molybdenum indium antimonide Mo2In3Sb in Fmm2 / rSCAN / D(E) averaged from about 0.2 eV below to about 0.2 eV above EF: 0.407 states/eV per atom
NaCl-type CrC, biaxially strained by +1.6% in the (110) plane, cell otherwise fixed / SOGGA / D(E) averaged from about 0.2 eV below to about 0.2 eV above EF: 1.103 states/eV per atom / average vF: 2.672 10⁵ m/s / spin polarisation of the electronic states near the Fermi level: 42.01 % / largest single-site spin moment (m_max): 0.878 Bohr magnetons / strain energy: 6.924 meV atom⁻¹ / ⟨σ∥⟩ (tension positive): 9.307 GPa